DFT results

According to HSE06 hybrid DFT, GeV2O6 (P-1) (remark: the magnetic order is undecided) has a total magnetic moment per atom of 0.22 Bohr magnetons per atom.
According to r2SCAN meta-GGA, Hf₈Zr₂NiSb₅ (I422, No. 97) has a contribution of {001} to the surface area of the equilibrium crystal shape (ECS) of 0.5 %.
According to r2SCAN meta-GGA, CaFe2O4-type BaHo₂O₄ has an optical permittivity ε_opt of 4.03, a lowest zone-center optical phonon frequency of 51 cm-1 and an ω_max(Γ) with LO–TO splitting of 580 cm-1.
According to r2SCAN meta-GGA, Y₇Al₂₄TiO₄₈ (C2, No. 5) (remark: the magnetic order is undecided) has a total magnetic moment per atom of 0.01 Bohr magnetons per atom.
At the harmonic phonons (r2SCAN, with PBEsol+U's Born charges) level, FeGa₇Al₂₄N₃₂ (Cm, No. 8) (element: Fe) shows a 1D u_rms(Fe) at 0 K (r2SCAN) of 0.0371 Å and a 1D u_rms(Fe) at 298 K (r2SCAN) of 0.058 Å.
At the r2SCAN meta-GGA level, Sr₂F₅ (001) (C2/m, No. 12) shows a specific surface energy of 0.12 J m-2.
At the r2SCAN meta-GGA level, RbPtSi (Pnma, No. 62) shows a volume per atom of 32.3 A^3/atom.
According to r2SCAN meta-GGA, Pb2CdRuO6 (C2/m) has a calculated density of 8.91 g/cm^3, an energy relative to the most stable decomposition products of 49 meV atom⁻¹, an atomisation energy per atom of 4.17 eV/atom and an electronic DOS g(EF) of 0.20 per eV per atom.
According to r2SCAN meta-GGA, Nb₅AlSn₂ (I4/mcm, No. 140) has an elongation of the Wulff shape of 1, a Wulff shape flatness of 1.02, a Wulff area ratio A_{hkl}/A_total for the dominant form of 27 %, a mean specific surface energy of the Wulff polyhedron of 1.98 J m-2, a formation energy E_f of 5 nm NPs of -0.009 eV/atom and a degree of sphericity of the equilibrium crystal habit of 0.98.
According to r2SCAN meta-GGA, Gd₈Al₇SiO₂₄ (P-1, No. 2) (remark: the magnetic order is undecided) has a maximum on-site magnetic moment of 6.75 μB, a μ_0M_s of 0.00 T, an abs(P(EF)) of 1 % and an energy by which FM order is favored over the best competing order of -1 meV per magnetic atom.
At the r2SCAN meta-GGA level, Ti3GaC2 (P63/mmc) shows a formation enthalpy of -0.93 eV/atom.
According to r2SCAN meta-GGA, Fe₂Co₂Al₇ (I4/mmm, No. 139) (remark: the magnetic order is undecided) has a maximum on-site magnetic moment of 0.86 μB, a μ_0M_s of 0.00 T, an abs(P(EF)) of 0.00 % and an energy by which FM order is favored over the best competing order of -2 meV per magnetic atom.
According to r2SCAN meta-GGA, Cd₂BeO₃ (010) (Cmc2₁, No. 36) has a specific surface energy of 0.98 J m-2.
According to HSE06 hybrid DFT, Cs₂SCl₆ (Fm-3m, No. 225) has a calculated direct band gap of 3.14 eV.
According to r2SCAN meta-GGA, NiPt₈ (301) (I4/mmm, No. 139) has a r²SCAN ΔE_ads(H) of -0.55 eV, a r²SCAN ΔE_ads(O) of 0.96 eV and a r2SCAN adsorption energy of H relative to that of O of -1.51 eV.
According to r2SCAN meta-GGA, CaNi₂Si₃ (I4/mmm, No. 139) has a bulk modulus B of 116 GPa.
At the r2SCAN+U level, NiCoV₄O₁₂ (C2, No. 5) shows a formation enthalpy of -2.12 eV/atom.
According to r2SCAN meta-GGA, Rb₂NbF₆ (P-3m1, No. 164) has a bulk modulus B of 30 GPa.
At the evGW0 level, yttrium monoaluminate perovskite shows a calculated band-gap energy of 8.67 eV.
According to the study of adsorption in HSE06+D4 (starting from r2SCAN's structures), MgZr₂N₃ (010) (Pnma, No. 62) has a CO adsorption energy (HSE06+D4) of -0.80 eV.
According to HSE06 hybrid DFT, Li2In3SbO8 (P4332) has a calculated direct band gap of 3.84 eV and a calculated electronic band gap Eg with SOC included of 3.85 eV.
According to r2SCAN meta-GGA, Sc₃Ga₅O₁₂ (P-1, No. 2) has a volume per atom of 11.4 A^3/atom.
According to r2SCAN meta-GGA, LaPd4Au2 (I4/mmm) has a bulk modulus B of 139 GPa.
At the r2SCAN meta-GGA level, Ti₃NbO (310) (Pm-3m, No. 221) shows a specific surface energy of 2.16 J m-2.
According to r2SCAN meta-GGA, SrZrNi₂As₂ (P6₃/mmc, No. 194) has a shear elastic modulus of 52 GPa and a Young's modulus of 133 GPa.
According to r2SCAN meta-GGA, the (011) surface of Li3AuNb8O22 (P1) has a specific surface energy of 0.72 J m-2.
According to DFT-LDA, Hf₆C (10-10) (P-31m, No. 162) has a specific surface energy of 1.91 J m-2.
According to r2SCAN+rVV10, CaAuIn (Pnma) has a bulk modulus B of 68 GPa.
At the r2SCAN meta-GGA level, LiBa₂Sr (P4mm, No. 99) shows a total magnetic moment per atom of 0.04 Bohr magnetons per atom.
At the HSE06 hybrid DFT level, ZnAl₂GeN₄ (Pmn2₁, No. 31) shows a total magnetic moment per atom of 0.00 Bohr magnetons per atom.
According to r2SCAN meta-GGA, MgZnSnO₄ (Imma, No. 74) has an elongation of the Wulff shape of 1.028, a Wulff shape flatness of 1.24, a Wulff area ratio A_{hkl}/A_total for the dominant form of 32 %, a mean specific surface energy of the Wulff polyhedron of 1.43 J m-2, a formation energy E_f of 5 nm NPs of -1.998 eV/atom and a degree of sphericity of the equilibrium crystal habit of 0.92.
According to r2SCAN+rVV10, Li₂NdZn₄ (I4/mmm, No. 139) has a bulk modulus B of 59 GPa.